* amorphous-phase Si$_4$O$_5$N$_2$, one NO molecule, at one cell's bottleneck, in a ring of 7 Si, 4 N and 3 O atoms, centred 1.99 Å from the nearest atom of the undisturbed glass, closest contact N to N 2.38 Å: transition-state theory on r²SCAN+rVV10 (remark: not checked against measurements; a learned potential made the glass; the search can miss sites where the gas takes an electron or reacts; uncertain by an order of magnitude or more; a real film may be far more permeable) log10 of that cell's dilute-gas permeability in mol/(m s Pa) at 25 °C -32.1, log10 of that cell's dilute-gas permeability in mol/(m s Pa) at 200 °C -26.0, log10 of that cell's dilute-gas permeability in mol/(m s Pa) at 400 °C -22.9, log10 of that cell's dilute-gas permeability in mol/(m s Pa) at 900 °C -19.6
* conversion of adsorbed CHCHCCCH$_2$CHC and adsorbed oxygen into adsorbed CCHCH$_2$CCCHC and adsorbed OH on Ir(111): harmonic transition-state theory on r²SCAN+rVV10//rev-vdW-DF2 (remark: the same calculation in rev-vdW-DF2 missed its lab check on barriers; a much lower path may exist) lg(k$_f$/s⁻¹) at 200 °C, site-normalised, unit coverages -5.5, lg(k$_f$/s⁻¹) at 300 °C, site-normalised, unit coverages -2.2, lg(k$_f$/s⁻¹) at 400 °C, site-normalised, unit coverages 0.2, log10 of the reverse reaction rate per site in s⁻¹ at unit coverages and 300 °C 1.6
* Hf-doped BaTiO$_3$ perovskite (1 Hf replacing Ti per 8 f.u.), stress-free, space group R3m: r²SCAN+rVV10 (remark: not checked against measurements) effective number of neighbours coordinating titanium 5, max. Ti displacement from ideal site 0.20 Å, average Hf bond length 2.077 Å, minimum first-shell bond length R$_{min}$ of Hf 2.065 Å, effective number of neighbours coordinating hafnium 6, max. Hf displacement from ideal site 0.05 Å
* single Rh adatom on diamond(111), with one H on each top C atom: PBEsol (remark: the same calculation in r2SCAN+rVV10 missed its lab check on barriers; it has partly or wholly broken a bond of the surface) hopping diffusion barrier E$_{hop}$ along the lowest-barrier direction 1.087 eV
* methylated amorphous SiO2 (a model of SiOCH), with 2.8 Si-CH3 and 1.4 OH per nm², reaction O-[C3H9Si]* + Hf(NMe2)4 → O-Hf(NMe2)3* + [C3H9Si]NMe2 (Hf(NMe2)4 = tetrakis(dimethylamido)hafnium) at a full inhibitor layer of (dimethylamino)trimethylsilane (bound by SiMe3(NMe2) + H* → SiC3H9* + C2H7N; 0.7 per nm²), 1.45 nm² cell, gas at 10 Pa: transition-state theory on HSE06-D3(BJ)//r²SCAN+rVV10 (remark: not checked against measurements; an unconfirmed saddle; one patch of a glass that a learned potential made; the slab may have a lower form; with estimated vibrations) log10 of the net rate per site in s⁻¹ at 150 °C, ignoring competing reactions -14.7, log10 of the net rate per site in s⁻¹ at 250 °C, ignoring competing reactions -12.9, log10 of the net rate per site in s⁻¹ at 350 °C, ignoring competing reactions -11.7
* the gas-phase dissociative ionization e⁻ + Ga(OH) → Ga⁺ + OH + 2 e⁻: B2GP-PLYP-D3(BJ)//ωB97X-D3(BJ) (remark: not checked against measurements) thermodynamic threshold (T = 0 K) 10.65 eV
* copper (Cu) in No. 225, interstitial C paired with Ta substituting for Cu, 108-site supercell, 1.98 Å apart, sharing 4 host neighbours, C beside 5 Cu: r²SCAN d$_{min}$(C-Cu) 1.89 Å
* HfZrO4 in P21, Na on Hf's site, an ordered alloy, with the pure elements as reservoirs: rev-vdW-DF2 with HSE06 band edges (remark: not checked against measurements) formation energy (E$_F$ = E$_g$/2) 6.61 eV, favored charge state for the Fermi level at the gap center -3 e